DFT results

HSE06 hybrid DFT run on alpha-quartz SiO2, C substituting for O, N↑ − N↓ equivalent to 1 μB at q = +1 and 2 μB at q = 0, higher-lying local minimum at q = +1 (remark: one charge is never the lowest (negative U)) finished: mass-weighted lattice relaxation ΔQ between the +1 and 0 charge states = 2.21 amu^½ Å, maximum atomic displacement between charge states +1 and 0 = 0.23 angstrom
DD-r2SCAN run on hexagonal GaN, Cu substituting for Ga, net magnetization 2 μB (q = 0), 1 μB (q = -1) finished: mass-weighted lattice relaxation ΔQ between the 0 and -1 charge states = 1.19 amu^½ Å, maximum atomic displacement between charge states 0 and -1 = 0.09 angstrom
DD-r2SCAN run on diamond cubic Si (Fd-3m), Pt on Si's site next to Sn on Si's site, net spin 0 μB at charge +2 and 1 μB at charge +1 finished: mass-weighted lattice relaxation ΔQ between the +2 and +1 charge states = 2.37 amu^½ Å, maximum atomic displacement between charge states +2 and +1 = 0.12 angstrom
DD-r2SCAN run on monoclinic ZrO2 (P21/c), Rh on Zr's site, net spin 1 μB at charge -4 and 0 μB at charge -5, in a metastable form at charge -4 (remark: one charge is never the lowest (negative U); it has rearranged away from the named sites) finished: mass-weighted lattice relaxation ΔQ between the -4 and -5 charge states = 7.27 amu^½ Å, maximum atomic displacement between charge states -4 and -5 = 0.69 angstrom
HISS run on monoclinic HfO2, F substituting for O next to an O vacancy, O sites: CN = 3 to Hf, d_avg = 2.08 Å, and CN = 3 to Hf, d_avg = 2.08 Å, M = 0 μB (q = +3), 1 μB (q = +2) (remark: the pair isn't bound at some charges) finished: mass-weighted lattice relaxation ΔQ between the +3 and +2 charge states = 3.71 amu^½ Å, maximum atomic displacement between charge states +3 and +2 = 0.23 angstrom
HSE06 hybrid DFT run on β-Si3N4, vanadium substituting for Si, net magnetization 2 μB (q = -1), 3 μB (q = -2) finished: mass-weighted lattice relaxation ΔQ between the -1 and -2 charge states = 1.07 amu^½ Å, maximum atomic displacement between charge states -1 and -2 = 0.11 angstrom
DD-r2SCAN run on 4H-SiC, O substituting for C, C k-site, spin moment 1 μB at q = +1, 0 μB at q = 0, not the ground-state structure at q = +1 but a metastable one finished: mass-weighted lattice relaxation ΔQ between the +1 and 0 charge states = 4.08 amu^½ Å, maximum atomic displacement between charge states +1 and 0 = 0.58 angstrom
HSE06 hybrid DFT run on alpha-Al2O3 (R-3c), S on O's site, net spin 1 μB at charge +1 and 0 μB at charge 0 (remark: one charge is never the lowest (negative U)) finished: mass-weighted lattice relaxation ΔQ between the +1 and 0 charge states = 1.29 amu^½ Å, maximum atomic displacement between charge states +1 and 0 = 0.14 angstrom
DD-r2SCAN run on ZnGaInO4 (P2/m), Zn vacancy, ordered cations, spin moment of 0 μB in the 0 charge state and 1 μB in the -1 charge state, with the 0 state in a metastable geometry (remark: one charge is never the lowest (negative U); may be a broken-symmetry spin state) finished: mass-weighted lattice relaxation ΔQ between the 0 and -1 charge states = 3.33 amu^½ Å, maximum atomic displacement between charge states 0 and -1 = 0.22 angstrom
HISS run on zinc-blende SiGe (F-43m), Cd on Si's site, an ordered alloy, net spin 1 μB at charge -1 and 0 μB at charge -2 finished: mass-weighted lattice relaxation ΔQ between the -1 and -2 charge states = 1.83 amu^½ Å, maximum atomic displacement between charge states -1 and -2 = 0.10 angstrom